BaAu4Ga4 [I4/m], no spin | DFT-r2SCAN | density ρ 10.35 g/cm3 | cohesive energy of the solid 3.48 eV per atom | Fermi-level density of states 0.184 per eV per atom